Computed values

pristine TiN(100), C atom (in C9H24N3Zr; bonded to 2 H, N and C; C-N 1.47 Å, C-C 1.52 Å) of the adsorbed product of the step Zr(NEtMe)4 → Zr(NEtMe)3* + NEtMe*, surface coverage 0.86 nm⁻² by r2SCAN ΔSCF on r2SCAN+rVV10 geometries (remark: not checked against measurements; the product may have lower forms) → initial-state part of the C 1s shift (relative to C bonded to 2 H, N and C in gaseous Zr(NEtMe)4, after adding the adsorbate-free surface's work function) 0.91 eV
SiO2 on the polar faces of 4H-SiC, C atom (bonded to 2 H at 1.08 to 1.09 Å and 2 Si at 1.95 to 1.98 Å; bonded to the added H; 0.7 Å into the amorphous SiO2 from the interface at the Si face (0001) of 4H-SiC) at interstitial H (charge 0; spin moment 1 μB; 1.2 Å into the amorphous SiO2 from the interface at the Si face (0001) of 4H-SiC) in a stack by PBEsol ΔSCF on HSE06 geometries (remark: atoms' shifts narrowly missed their lab check; one small model of the interface; includes this model's interface dipole) → initial-state term of the C 1s XPS chemical shift, measured from the mean peak position within the 4H-SiC of the defect-free model -0.17 eV, core-hole relaxation contribution to the C 1s chemical shift vs. the defect-free 4H-SiC interior average 0.32 eV
bare Mo(110), C atom (bonded to 3 H and Si; one of 4 alike) of intact adsorbed SiMe3(NHSiMe3), coverage 0.89 per nm² by r2SCAN ΔSCF on r2SCAN+rVV10 geometries (remark: not checked against measurements) → initial-state part of the C 1s shift (relative to C bonded to 3 H and Si in gaseous SiMe3(NHSiMe3), a mean over 4 such atoms, after adding the adsorbate-free surface's work function) 1.58 eV
pristine GaAs(110), C atom (bonded to H and 2 C; one of 5 alike) of intact adsorbed aniline, surface coverage 0.74 nm⁻² by r2SCAN ΔSCF on r2SCAN+rVV10 geometries (remark: not checked against measurements) → initial-state part of the C 1s shift (relative to C bonded to H and 2 C in gaseous aniline, a mean over 5 such atoms) 1.23 eV
pristine Co(0001), C atom (in C2H5Zn; bonded to 3 H and C) of the adsorbed product of the step ZnEt2 → ZnEt* + Et*, surface coverage 1.19 nm⁻² by r2SCAN ΔSCF on r2SCAN+rVV10 geometries (remark: not checked against measurements; the product may have lower forms) → initial-state part of the C 1s shift (relative to C bonded to 3 H and C in gaseous ZnEt2, after adding the adsorbate-free surface's work function) 0.84 eV
bare (100)-oriented silicon surface with asymmetric dimers in a primitive (2×2) pattern, C atom (in C5H5; bonded to H and 2 C; C-C 1.42 Å) of the adsorbed product of the step MgCp2 → Mg(C5H5)* + C5H5*, surface coverage 0.85 nm⁻² by r2SCAN ΔSCF on r2SCAN+rVV10 geometries (remark: not checked against measurements; the product may have lower forms) → C 1s initial-state shift with respect to C bound to H, 2 C and Mg in the gas-phase MgCp2 molecule 2.52 eV
pristine Ta(110), C atom (in C6H14NSi; bonded to H, N and 2 C; one of 2 alike) of reacted SiH3(NiPr2) (split into C6H14NSi (on Ta) and 3 × H (on Ta)), surface coverage 0.81 nm⁻² by r2SCAN ΔSCF on r2SCAN+rVV10 geometries (remark: not checked against measurements; other products may be lower) → initial-state part of the C 1s shift (relative to C bonded to H, N and 2 C in gaseous SiH3(NiPr2), after adding the adsorbate-free surface's work function) 0.69 eV
pristine Si0.5Ge0.5(100) with buckled dimers in a p(2×2) arrangement, C atom (in C8H13Pt; bonded to 3 H and Pt; C-Pt 2.01 Å) of reacted Pt(MeCp)Me3 (split into C8H13Pt (on Ge and Si) and CH3 (on Si)), surface coverage 0.82 nm⁻² by r2SCAN ΔSCF on r2SCAN+rVV10 geometries (remark: not checked against measurements; one random arrangement of the alloy; other products may be lower) → initial-state part of the C 1s shift (relative to C bonded to 3 H and Pt in gaseous Pt(MeCp)Me3) 2.08 eV